Calculated properties

Ga on the Zr site (Ga_Zr) in monoclinic zirconium dioxide (N↑ − N↓ equivalent to 2 μB at q = +1 and 1 μB at q = 0, higher-lying local minimum at q = 0) was studied in DD-r2SCAN (remark: the same atoms are lower as another defect; such values missed their lab check), where its E_em for electron capture at q = +1 (vertical, if radiative) equals 3.47 eV.
A Ga atom (bonded to 3 N at 1.89 Å; 4.4 Å from the defect's centre; 1.0 Å into the Al0.25Ga0.75N from the interface at the metal face (0001) of Al0.25Ga0.75N) at interstitial H (charge +1; 1.8 Å into the amorphous Si3N4 from the interface at the metal face (0001) of Al0.25Ga0.75N) in a stack of Al₀.₂₅Ga₀.₇₅N/Si₃N₄ heterostructure formed on the polar surfaces of Al₀.₂₅Ga₀.₇₅N was studied in PBEsol ΔSCF on HSE06 geometries (remark: atoms' shifts narrowly missed their lab check; one small model of the interface; includes a wider rearrangement of the stack; a bond of the stack has broken), where its ΔBE(Ga 2p) vs. the interior average of defect-free Al₀.₂₅Ga₀.₇₅N equals 1.02 eV, its initial-state contribution to the Ga 2p core-level shift relative to the mean line position inside defect-free Al₀.₂₅Ga₀.₇₅N equals 1.08 eV and its final-state contribution to the Ga 2p binding-energy shift relative to the mean line inside defect-free Al₀.₂₅Ga₀.₇₅N equals -0.06 eV.
Within HSE06, an O vacancy near the interface of SiO₂ on the polar faces of GaN (1.2 Å into the amorphous SiO2 from interface 1, the Ga face, (0001), of GaN against SiO2, total charge 0, reaction: the O vacancy + H2 → 2 H on its cations) (remark: one path at one site in one model; not checked against measurements) is found to have an energy change from the isolated neutral site and gaseous H₂ to the initial state of -0.07 eV, an energy at the top of the minimum-energy path relative to the unreacted neutral site and isolated H₂ of 1.51 eV and a formation energy of the final state from the neutral site and gas-phase H₂ of -1.02 eV.
the aqueous conversion of [Sn(C2H3O2)(OH)4(H2O)]⁻ (octahedral, singlet, ligand bound by 1 carboxyl O) to [Sn(C2H3O2)(OH)4]⁻ (octahedral, singlet, ligand bound by 2 carboxyl O) (balanced by liquid water; ligand, in any protonation state: acetate) was studied in ωB97M-V/SMD//B3LYP-D4 with 12 explicit outer waters and a learned potential's vibrations (remark: not checked against measurements; unsure by about 10 kJ/mol), where its standard-state Gibbs free energy change (25 °C) equals 18.0 kJ mol⁻¹.
the Si-O bond cleavage of cluster Si(OSiH₃)(OH)₂-OH (modelling SiO₂) by aqueous OH⁻ (explicit solvation by 3 further H2O, 1 mol dm⁻³ etchant, by an associative mechanism) was studied in PBE0-D3(BJ)/SMD//B3LYP-D4 (remark: this method missed its lab check), where its relative Gibbs energy of the pre-reactive complex (25 °C, separated reactants as zero) equals -19.3 kJ mol⁻¹, its free energy of the Si–O bond-forming transition state TS1 relative to the isolated reactants at 25 °C equals 39.4 kJ mol⁻¹, its free energy ΔG of the reaction intermediate referenced to infinitely separated reactants (adduct, 25 °C) equals 11.6 kJ mol⁻¹, its ΔG(separated reactants → TS2) for Si–O bond cleavage with transfer of hydrogen at 25 °C equals 43.0 kJ mol⁻¹ and its G(product complex) − G(separated reactants) at 25 °C equals -19.2 kJ mol⁻¹.
A Zn atom (bonded to 4 O; 3.78 Å from the defect) at an O vacancy (charge 0; the missing O was bonded to 1 Ga and 3 Zn; nearest metals Zn at 1.4 Å, Zn at 1.8 Å, Zn at 1.8 Å, Ga at 3.2 Å and Zn at 3.2 Å) in amorphous Ga-Zn-O with Ga:Zn = 1:2 was studied in HSE06 on r2SCAN geometries (remark: such values missed their lab check; a learned potential made the glass; includes a lasting rearrangement of the glass), where its C_Q (e²qQ/h) of ⁶⁷Zn equals 10.1 MHz.
Within RPBE//rev-vdW-DF2, (CH3)2NNH2 adsorbed on Rh(111) precovered with 1.9 (Cp) per nm² (1.57 nm² cell) (remark: the same calculation in rev-vdW-DF2 missed its lab check on clean surfaces) is found to have an adsorption energy E_ads (negative = bound) of 0.15 eV.
ZnO (wurtzite), Al content 12.5% of cation sites, compensating cation vacancies 6.25% of cation sites (fully relaxed, one Zn₃₉Al₆O₄₈ SQS, uniform switching through the layered hexagonal (P6_3/mmc) structure) was studied in HSE06 on r2SCAN+rVV10 geometries, where its calculated band gap E_g (at the transition state) equals 2.93 eV.